We ran hybrid DFT (HSE06) on a Bi atom occupying a Te lattice site in MgY<sub>2</sub>Te<sub>4</sub> (I4<sub>1</sub>/amd) (1 in every 16 substituted) and found that its theoretical width of the largest electronic gap close to E<sub>F</sub> is 0.566 eV. When an Y atom occupying a Pb lattice site in tetragonal PbO (1 in every 16 substituted) is calculated with r2SCAN+rVV10, the net spin magnetization integrated over the cell is 1 μ_B and the maximum site-projected spin moment is 0.060 μ_B. In experiments on GeO2 (amorphous), the refractive index is 1.607 (at 589 nm). We ran DD-r2SCANH on α-PbO2-type GeO<sub>2</sub> (Pbcn) and found that its strong-absorption onset (α = 10 μm⁻¹) is 6.891 eV, its optical reflectivity at a wavelength of 589 nm is 9.205 %, its real part of the complex refractive index at 589 nm is 1.871, its extinction coefficient κ (λ = 589 nm) is 0.000, its real part of the complex refractive index at 193 nm is 2.080 and its extinction coefficient κ (λ = 193 nm) is 0.129. When a neutral Co vacancy (site 1 of 5) in IrCo5 (Cm) (36-atom cell, Co-rich) is calculated with DFT-PBEsol, the formation enthalpy is 2.04 eV. We ran BEEF-vdW on a (110)-oriented Ta<sub>2</sub>Ru surface (P4/mmm) (9.0 Å slab) and found that its surface energy per unit area is 2.56 J/m^2. We ran DFT-PBEsol on a (100)-oriented slab of KGeF<sub>3</sub> (≈14-Å-thick layer with the outermost K substituted by Rb, indices in the ordered crystal's lattice basis) and found that its mean nearest-neighbor separation is 2.025 Å, its geometric thickness (center to center of the outermost atoms) is 11.75 Å and its substituent–host NN distance in the slab is 2.764 Å. We ran PBEsol+D3(BJ) on Na<sub>6</sub>Ca<sub>3</sub>Ge<sub>3</sub>Se<sub>2</sub>Br<sub>16</sub> (P1) (distant pair) (remark: doubtful: it includes the strain energy of another functional's geometry) and found that its defect–defect interaction energy (negative if attractive) is -0.252 eV. When a neutral Ga-on-Sn antisite in Y<sub>3</sub>NiGa<sub>3</sub>Sn<sub>2</sub> (P31m) (27 atoms per supercell, pure elements as reference) is calculated with DFT (r2SCAN), the formation enthalpy is -0.12 eV. We ran DFT (r2SCAN) on a (001)-oriented SrMgGe surface (Pnma) (4.2 Å slab) and found that its surface energy per unit area is 0.64 J/m^2. We ran DFT (r2SCAN) on a (001)-oriented HfTaGe surface (P4/nmm) (14.8 Å slab) and found that its surface energy per unit area is 2.26 J/m^2. When Ti4Ru6Bi2SbAs (Cm) is calculated with hybrid DFT (HSE06), the V/N is 16.6 Å3/atom. When HfP<sub>2</sub>O<sub>6</sub>ClF (P3m1) is calculated with SCAN+rVV10, the theoretical band gap E<sub>g</sub> is 5.50 eV. We ran DFT (r2SCAN) on a neutral C vacancy (site 2 of 2) in a sheet of ZnB2C8N8 (19-atom cell) and found that its net spin magnetization integrated over the cell is 2 μ_B. We ran DFT-PBEsol on the (11-20) surface of RbLi2SbBr6 (R-3) (10.3 Å film) and found that its CBM depth below vacuum is 3.84 eV. When a Cd atom occupying an In lattice site (site 2 of 2) in KYIn<sub>2</sub>Cl<sub>6</sub> (R3) (1 in every 6 substituted) is calculated with DFT (LDA), the net spin magnetization integrated over the cell is 0.977 μ_B and the maximum site-projected spin moment is 0.254 μ_B. We ran DFT (r2SCAN) on an In atom occupying a Sn lattice site in Sc<sub>4</sub>RuRh<sub>2</sub>Sn (R-3m) (1 in every 4 substituted) and found that its N(E) within ~0.4 eV of E<sub>F</sub> is 0.467 states/eV per atom.